Calculated properties

A Sc dopant on a La site (ScLa) in A-La2O3 (charge 0, atom: O with 1 Sc at 2.02 Å and 3 La at 2.38 Å, 2.0 Å from the defect) was studied in PBEsol ΔSCF on r2SCAN geometries (remark: such values missed their lab check), where its O 1s binding energy shift with respect to the corresponding site in the pristine bulk equals 0.41 eV and its O 1s core-level binding energy shift relative to the average over O sites in the perfect crystal equals 0.54 eV. gaseous CoOCl2 (name: dichlorooxocobalt) was studied in G0W0@ωB97X-D3(BJ)//ωB97X-D3(BJ) (remark: not checked against measurements), where its ionisation energy of occupied level 13, counted from the highest, degenerate levels grouped equals 14.2 eV, its ionisation energy of occupied level 14, counted from the highest, degenerate levels grouped equals 14.6 eV, its ionisation energy of occupied level 15, counted from the highest, degenerate levels grouped equals 15.3 eV, its ionisation energy of occupied level 16, counted from the highest, degenerate levels grouped equals 15.4 eV, its ionisation energy of occupied level 17, counted from the highest, degenerate levels grouped equals 15.6 eV and its ionisation energy of occupied level 18, counted from the highest, degenerate levels grouped equals 16.4 eV. A Zn atom (bonded to 3 O; 3.89 Å from the defect) at an O vacancy (charge 0; the missing O was bonded to 2 In and 1 Zn; nearest metals Zn at 1.6 Å, In at 1.7 Å, In at 1.8 Å, In at 3.3 Å and Zn at 3.6 Å) in In-Zn-O in the amorphous phase (In:Zn at. ratio 1:2) was studied in r²SCAN (remark: such values missed their lab check; a learned potential made the glass), where its ⁶⁷Zn quadrupole coupling constant (C_Q) equals 51.2 MHz and its electric-field-gradient (EFG) asymmetry η equals 0.04. A Pt dopant on a Mg site (PtMg) in periclase (MgO) (charge 0, spin 1, about Oh symmetry, nucleus: O with 5 Mg at 2.02 to 2.12 Å and 1 Pt at 2.23 Å, 2.23 Å from the atom with the most spin, mean of 6 alike) was studied in HSE06, where its ¹⁷O A_iso equals -38.0 MHz, its ¹⁷O anisotropic HFCC A_aniso (A∥ = A_iso + 2A_aniso) equals -9.21 MHz, its nuclear quadrupole coupling constant of ¹⁷O equals -2.93 MHz, its EFG asymmetry (Vxx − Vyy)/Vzz equals 0.00, its Voronoi spin population of the atom equals 0.103 electrons and its l = 0 projected spin population in the atom's PAW sphere equals 0.009 electrons. Within HISS, Sb on Si's site in Si2N2O (space group Cmc21) (net spin 1 μB at charge 0 and 0 μB at charge -1) (remark: such values missed their lab check) is found to have an Eem^vert (e⁻ capture, initial q = 0) of 2.09 eV, a vertical electron photoionization energy of the defect in charge state -1 of 4.92 eV, a vertical optical emission energy, defect to valence band, charge -1 before capture of 2.51 eV and a vertical photoionization energy for hole emission from charge state 0 of 5.33 eV. Vanadium (V, which isn't a vacancy) on Si's site next to a vacancy of C in 4H-SiC (space group P63mc) (4H polytype, charge 0, spin 1/2, on the hexagonal site of C and the hexagonal site of Si, about Cs symmetry, nucleus: Si with 3 C at 1.86 to 1.90 Å, 2.79 Å from the atom with the most spin, mean of 2 alike) was studied in HSE06 (remark: the isotropic part lacks core polarization), where its smallest-magnitude principal value of the ²⁹Si hyperfine tensor equals 30.5 MHz, its ²⁹Si principal hyperfine coupling constant (intermediate in magnitude) equals 34.1 MHz and its largest-magnitude principal value of the ²⁹Si hyperfine tensor equals 37.3 MHz. One impact of a neutral 50 eV Ar atom on α-quartz SiO2(0001) (9.7 geminal silanols per nm²) with 6.3 OH per nm² replaced by Cl (incident along the normal, aimed at a point 0.1 Å from the highest Si atom, on a line that passes 1.97 Å from Cl 2.7 Å above the top and 1.32 Å from H 1.7 Å above the top, slab at 0 K) was studied in r2SCAN molecular dynamics (remark: one trajectory, not a mean), where its maximum depth d_max of Ar below the topmost host atom (negative above it) equals 0.03 Å, its shortest distance reached between the projectile and any chlorine atom equals 1.65 Å, its shortest distance reached between the projectile and any hydrogen atom equals 1.87 Å, its shortest distance reached between the projectile and any oxygen atom equals 1.89 Å and its shortest distance reached between the projectile and any silicon atom equals 1.53 Å. the aqueous Si(OH)F2-OSiH3 + H3PO4 reaction (Si–O cleavage, SiO2 cluster model) (no further explicit waters, etchant at 1 mol/L, associative path) was studied in ωB97M-V/SMD//B3LYP-D4 (remark: this method missed its lab check), where its gas-phase electronic component of the free-energy barrier at 25 °C equals -14.4 kJ/mol, its contribution of implicit solvation to the free energy of activation at 25 °C equals 16.8 kJ/mol, its zero-point component ΔE_ZPE of the Gibbs activation energy at 25 °C equals -0.9 kJ/mol, its thermal enthalpy contribution to ΔG‡ at 25 °C equals -2.2 kJ/mol and its activation entropy term −TΔS‡ at 25 °C equals 55.0 kJ/mol. Within transition-state theory with Eckart tunneling on ωB97M-V//ωB97X-D3(BJ), the reaction MoO2I2(g) + SiHCl3(g) → MoO2(SiCl3)I(g) + HI(g) (remark: not checked against measurements) is found to have a log10(k∞/cm³ molecule⁻¹ s⁻¹) at 100 °C of -38.1, a log10(k∞/cm³ molecule⁻¹ s⁻¹) at 200 °C of -33.2, a log10(k∞/cm³ molecule⁻¹ s⁻¹) at 300 °C of -29.9 and a log10(k∞/cm³ molecule⁻¹ s⁻¹) at 400 °C of -27.6. Within r²SCAN, V_Si near the SiO2/Si(111) interface (3.8 Å into the Si from interface 2, at a site bonded to 4 Si) (remark: one site in one model; one charge is only metastable; a nearby site is lower; a lower state of another sort isn't counted; includes a wider rearrangement of the stack; the defect moves or rebonds away from this site; the same calculation in HSE06 missed its lab check) is found to have an Et − Ev (+1/0), Si of -0.30 eV and an Et − Ev (0/-1), Si of 0.79 eV. Within r²SCAN, an In atom (with a share of the trapped electrons; neighbours O at 2.11, 2.12, 2.24 and 2.24 Å; nearest metal Ga at 2.64 Å; 1.62 Å from the defect) at an O vacancy (charge 0; the missing O was bonded to 2 In and 1 Ga; nearest metals In at 1.6 Å, Ga at 1.8 Å, In at 2.7 Å, Ga at 3.0 Å and Ga at 3.3 Å) in In-Ga-O in the amorphous phase (In:Ga at. ratio 1:2) (remark: such values missed their lab check, which had only other elements; a learned potential made the glass) is found to have a ¹¹⁵In NMR quadrupolar coupling parameter C_Q of -217 MHz and an electric-field-gradient (EFG) asymmetry η of 0.61. Within PBEsol on HSE06 geometries, a Ga–Cu defect pair (Ga_Al–Cu_i) in alpha-Al2O3 (space group R-3c, #167) (charge +2, spin 1/2, about C1 symmetry, nucleus: Cu with 6 O at 1.90 to 2.04 Å and 2 Al at 2.24 to 2.25 Å, part of the defect and with the most spin) (remark: transition-metal guests' couplings missed their lab check; much of the isotropic part may be the PAW potential's error; the orbital term is left out, and may be large) is found to have an A_iso(⁶³Cu) of -155 MHz. An In atom (bonded to 5 O at 2.08 to 2.34 Å) in In-Zn-O in the amorphous phase (In:Zn at. ratio 5:1) (defect-free, quenched sample 6) was studied in HSE06 on r2SCAN geometries (remark: such values missed their lab check, which had only other elements; a learned potential made the glass), where its ¹¹⁵In NMR quadrupolar coupling parameter C_Q equals 152 MHz. Within PBEsol ΔSCF on r2SCAN geometries, a Ti atom (bonded to 4 N at 2.08 to 2.12 Å; 2.1 Å from the defect's centre; 2.1 Å into the electrode from the electrode's other outer plane) at an N vacancy (4.2 Å into the electrode from the electrode's outer plane) in a stack of amorphous SiO2 sandwiched between TiN(001) electrodes with 1.7 additional O atoms/nm² (remark: atoms' shifts narrowly missed their lab check; one small model of the interface) is found to have a Ti 2p3/2 BE (vs. EF, calibrated to one measured line) of 454.90 eV, an EB(Ti 2p) − mean EB(Ti 2p, defect-free electrode interior) of -0.64 eV, a Ti 2p initial-state shift with respect to the average binding energy in the electrode interior of the defect-free stack of -0.59 eV and a contribution of final-state effects to the titanium 2p XPS shift from the mean peak position inside the electrode of the defect-free system of -0.05 eV. The reaction 1/2 S2(g) → S(surface) on S-covered Cu(100) at a coverage of 1.0 S atoms/nm², starting from the clean surface (1.01 nm² cell) was studied in RPBE//r2SCAN+rVV10 (remark: r2SCAN+rVV10 missed its lab check), where its avg. reaction energy, zero to current coverage equals -1.97 eV. Within ωB97M-V//r2SCAN+rVV10, the reaction O-H* + ZrCp(NMe2)3 → O-Zr(C5H5)(NMe2)2* + HNMe2 (first ligand exchange) on hydroxylated monoclinic ZrO2(-111), with 2.3 terminal OH, 2.3 bridging OH and 2.3 H2O per nm² (1.33 nm² cell) (remark: not checked against measurements; includes a rearrangement after desorption) is found to have a desorption energy of the gas-phase product of -0.29 eV.